First-principles data

tetragonal CsBaOs₄P₄ [P4/mmm] was studied in r2SCAN, where its atomic volume equals 21.5 Å³/atom.
cubic lithium zinc antimonide [F4̄3m] was studied in r2SCAN, where its largest effective mass of either carrier type along any direction equals 0.23 m0.
tetragonal SrTl₂Bi [P4/mmm] was studied in r2SCAN, where its net spin moment equals 0.00 Bohr magnetons per atom.
Ti2PNCl2 [P-3m1] was studied in optB86b-vdW, where its D_calc equals 3.62 g/cm³, its energy relative to competing phases equals 58 meV atom⁻¹ and its density of states at the Fermi level equals 0.25 per eV per atom.